DFT results

Q: What does HSE06@PBE give for MgZnO2 (space group P3m1) (+1% uniaxial strain along [0001])?
A: The calculated band gap is 3.4 eV.
When Mg0.5Zn0.5O (alloy) is measured, the band gap is 4.5 eV (film, metastable solid solution).

Q: What does PET-OMat-S (machine-learned potential) give for the lithium bismuth chloride LiBiCl6 (space group R-3) (remark: without LO-TO splitting)?
A: The ω_max(Γ) is 257 cm-1.

Q: What does PBEsol give for a freestanding sheet of tungsten disulfide (WS2)?
A: The CBM effective mass is 0.30 m₀.

Q: What does HSE06@PBE give for GeZrSi2O8 (space group I-4)?
A: The calculated band gap is 3.9 eV.